First-principles data

Compound & Space group & Functional & Calculated VBM–CBM gap [eV] \\
\hline
ordered Sn0.25Ge0.75Se2O6 & R-3 & HSE06 & 5.07 \\
Ge3Ir2Te3 & R-3 & G0W0 with spin-orbit coupling & 1.29 \\
CaMoS4 & C2/m & r2SCAN & 1.46 \\
Mg11GaSe4S8 & P1 & r²SCANh & 1.97 \\